PBEsol run on Nb6CN2 [No. 164], -3% biaxial strain in the (0001) plane, other dimensions held finished: strain energy = 47.10 meV per atom, ⟨σ_∥⟩ (tension positive) = -19.36 GPa
PBEsol run on SnInAg6 [No. 123], -4.5% biaxial strain in the (001) plane (remark: doubtful) finished: strain energy = 25.79 meV per atom
GFN1-xTB (tight binding) run on karrooite (magnesium dititanate), +2% biaxial strain in the (001) plane finished: strain energy = 6.484 meV per atom, ⟨σ_∥⟩ (tension positive) = 5.053 GPa
MS2 run on sodium lanthanum titanate [No. 121], +2.4% biaxial strain in the (001) plane finished: strain energy = 13.28 meV per atom, ⟨σ_∥⟩ (tension positive) = 7.582 GPa
LDA run on Hg2Cd4STe5 [No. 156], +2% uniaxial strain along [0001], other dimensions held finished: strain energy = 3.062 meV per atom, σ_uniaxial (tensile > 0) = 1.512 GPa
PBEsol run on InPS4 [No. 82], +1.5% biaxial strain in the (100) plane finished: strain energy = 1.456 meV per atom, ⟨σ_∥⟩ (tension positive) = 0.636 GPa
MACE-MPA-0+D3(BJ) (machine-learned potential) run on W2S3Te [No. 44], -1.2% biaxial strain in the (010) plane finished: strain energy = 3.915 meV per atom, ⟨σ_∥⟩ (tension positive) = -2.711 GPa
MACE-MPA-0+D3(BJ) (machine-learned potential) run on MnSe [Cmc21], +2% uniaxial strain along [010] (remark: doubtful) finished: strain energy = 1.043 meV per atom, σ_uniaxial (tensile > 0) = 0.683 GPa
CHGNet 0.3.0 (machine-learned potential) run on SnSSe, atomically thin sheet, +2% biaxial strain in its plane finished: strain energy = 2.857 meV per atom, average in-plane stress σ_2D (+ tensile, − compressive) = 0.534 N/m
PET-OMAD-S (machine-learned potential) run on SnCuAg2 [No. 25], +3% biaxial strain in the (010) plane finished: strain energy = 10.86 meV per atom, ⟨σ_∥⟩ (tension positive) = 3.338 GPa
PBEsol run on Sn3Ag5Au4 [No. 156], +2.4% biaxial strain in the (0001) plane, other dimensions held (remark: doubtful) finished: strain energy = 14.48 meV per atom
PET-OMAD-S (machine-learned potential) run on Sc4AlInN6 [C2/m], +0.5% uniaxial strain along [010] finished: strain energy = 0.271 meV per atom, σ_uniaxial (tensile > 0) = 1.637 GPa